Compound  Case  Theory  net rise of the MoF over the first 14.61 fs [Å]  net rise of the MoF over the first 29.61 fs [Å]  net rise of the MoF over the first 46.19 fs [Å]  net rise of the MoF over the first 64.3 fs [Å]  net rise of the MoF over the first 85.42 fs [Å]  net rise of the MoF over the first 114.84 fs [Å]
clean Mo(110) + 3.6 F/nm²  recoil ejection of MoF from the surface, recoil of 9.093 eV along the outward normal given to the entire MoF group with the ligands it shares with neighbours, 10 Mo–Mo and 2 F–Mo surface bonds, Mo 1.43 Å beneath the top atom, cell area 0.84 nm², 0 K, one trajectory  r²SCAN molecular dynamics  0.55  1.06  1.55  2.03  2.50  3.04